Q: What does r²SCAN+rVV10 give for initially bare Al(110), after adsorbing 2.2 F per nm² (0.90 nm² cell) (remark: from a provisional projection)?
A: The average back-bond ICOHP to Al before surface modification (bonds that stay intact, surface Al that receives 1 added F) is -2.21 eV and the ⟨ICOHP⟩ of intact Al–Al backbonds, after modification, surface Al with 1 added F is -1.93 eV.